With optB88-vdW//rev-vdW-DF2, we obtain for CH(ads) on IrAl(110) with Al/Ir termination (remark: the same calculation in rev-vdW-DF2 missed its lab check) a formation energy (against CH4(g) and H2(g)) of 1.54 eV.
With rev-vdW-DF2 on r²SCAN+rVV10 geometries, we obtain for one Ar atom in hydrogenated amorphous silicon nitride (SiN:H) with 20% H (modelled as Si44N62H26) (at one cell's bottleneck, in a ring of 7 Si and 7 N atoms, centred 1.72 Å from the nearest atom of the undisturbed glass, closest contact Ar to H 2.33 Å) (remark: not checked against measurements; the glass is a bond-switching model; bonds of the glass change) a barrier to permeation (highest point of the easiest path through the glass, relative to the free gas) of 3.11 eV and a barrier to diffusion (highest point of the easiest path through the glass, relative to the lowest site) of 2.58 eV.
With PBE0-D3(BJ), we obtain for the gas-phase reaction Ge(tBu)4 → GeH(tBu)3 + Me2C=CH2 (remark: not checked against measurements) an activation enthalpy at 298 K (one step) of 374.1 kJ/mol and an activation entropy at 298 K and 1 bar (one step) of 44 J/(mol K).
With PBEsol (partly with r²SCAN force constants) + T-matrix and Boltzmann transport, we obtain for a substitutional Te impurity at the C site in 3C-SiC (charge state +1, 1 unpaired electron, free-carrier scattering neglected, defect concentration 1 × 10²⁰ cm⁻³, T = 300 K, RTA) (remark: the same calculation in r2SCAN missed its lab check on dopants that give free carriers; the defect's scattering is probably a little low; leaves out scattering by the defect's spin or reorientation; may not be converged in the phonon mesh) a phonon frequency (below which 50% of the heat is carried) of 3.3 THz and a phonon mean free path (below which 50% of the heat is carried) of 180 nm.
With HSE06 hybrid DFT, we obtain for a defect pair of an O self-interstitial and an O self-interstitial in monoclinic Ga2O3 (charge state +1, total spin 1/2, approximate point group C1) (remark: this charge is never the stable one) a net spin on all the Ga atoms of -0.01 electrons and a net spin on all the O atoms of 1.01 electrons.
Calculations on the fcc Cu(111) / D022 Al3V(112) junction (stack order bottom → top, 19:4 coincidence-lattice match, strained by at most 2%, twist angle 23° between consecutive crystals' close-packed rows) with DFT (PBEsol) (remark: the same calculation in r2SCAN missed its lab check; an idealized interface) yield a work of adhesion (between the lower Cu and the upper Al3V) of 2.91 J/m².
With HSE06 (partly with r²SCAN force constants) + T-matrix and Boltzmann transport, we obtain for H on Ge's site in diamond-cubic Ge (Fd-3m) (charge -3, H relaxed off the site, like an interstitial beside a vacancy, no free-carrier scattering) (remark: the same calculation in r2SCAN missed its lab check on dopants that give free carriers; rough, as its electronic state depends on the k-points; rough, as an atom is too loosely held to be harmonic) a threshold defect concentration (lowering the lattice thermal conductivity at 300 K by 10%) of 3.8e+18 cm⁻³ and a threshold defect concentration (lowering the lattice thermal conductivity at 300 K by 50%) of 5.5e+19 cm⁻³.
With harmonic transition-state theory on r²SCAN+rVV10//rev-vdW-DF2, we obtain for the reaction AlH2(N(CH3)3)* → AlH2* + N(CH3)3* on Al/Co-terminated CoAl(110) (remark: the same calculation in rev-vdW-DF2 missed its lab check on barriers; the slab's lower magnetic state isn't used) a log10 of the forward rate constant in s⁻¹ (200 °C) of 3.0, a log10 of the forward rate constant in s⁻¹ (300 °C) of 4.8, a log10 of the forward rate constant in s⁻¹ (400 °C) of 6.1 and a log10 of the backward rate constant in s⁻¹ (300 °C, per site at unit coverages) of 9.2.